Computed values

We ran HSE06 on AlZn3Ca(100) surface (I4mm) (8.3-Å-thick slab) and found that its work function is 3.77 eV.
We ran PBEsol on the (100) surface of YMn2Si2 (I4/mmm) (5.8 Å film) and found that its work function is 4.17 eV.